First-principles data

LiTlNpF₆ in P3̄1c by r2SCAN+U -> onset of opposite-spin states below the top of the valence band 1.20 eV, opposite-spin conduction band edge above the CBM 0.25 eV
Ag4ZnIn in C2/m by r2SCAN -> bulk elastic modulus 93 GPa
HfTiGe₂Sb₂ in P4mm by r2SCAN -> CIELAB lightness 78, CIELAB a* (+ red, − green) -1, b* value 0.00, CIELAB chroma C* 1
Mg₈AgAu₂ in Immm by r2SCAN -> ε″ (interband, 0.5 eV) 92, ε″ (interband, 0.75 eV) 51, ε″ (interband, 1 eV) 31, ε″ (interband, 1.25 eV) 21, ε″ (interband, 1.5 eV) 18, ε″ (interband, 2 eV) 22
Dy₃CuGeSe₇ in P6₃ by r2SCAN -> electric field gradient (EFG) Vzz at copper nuclei 8.06 ×10²¹ V/m², ηQ(Cu) 0.00, magnitude of the Cu quadrupole coupling constant 42.9 MHz, highest Cu NQR frequency 21.4 MHz, electric field gradient (EFG) Vzz at germanium nuclei -1.17 ×10²¹ V/m², ηQ(Ge) 0.00
BeGaF₅ in C2/c by r2SCAN -> calculated Eg^dir 7.40 eV
Sm₃Os₄Ge₁₃ in Pm3̄n by r2SCAN -> average volume of samarium atoms by Bader partitioning 17.8 Å3, average volume of osmium atoms by Bader partitioning 20.3 Å3, average volume of germanium atoms by Bader partitioning 18.4 Å3
Pd₂IrO₆ in Pnnm by r2SCAN -> fractional change in magnetic moment per fractional change in volume 1.82, B 205 GPa
VCoNiAl in F4̄3m by r2SCAN -> magnetization M 0.75 μB per atom
BaSc4Zn5 in P4/mmm by r2SCAN -> calculated energy band gap 0.00 eV
Sr₂In₂Bi₃ in C2/m by r2SCAN+rVV10 -> PDOS(EF) of strontium 4d orbitals per eV per atom of Sr 0.11, PDOS(EF) of indium 5s orbitals per eV per atom of In 0.11, PDOS(EF) of indium 5p orbitals per eV per atom of In 0.095, PDOS(EF) of bismuth 6s orbitals per eV per atom of Bi 0.019, PDOS(EF) of bismuth 6p orbitals per eV per atom of Bi 0.19
RuRh₉Pt₂ in P4/mmm by r2SCAN -> electric field gradient (EFG) Vzz at ruthenium nuclei -0.83 ×10²¹ V/m², ηQ(Ru) 0.00, magnitude of the Ru quadrupole coupling constant 9.19 MHz, highest Ru NQR frequency 2.76 MHz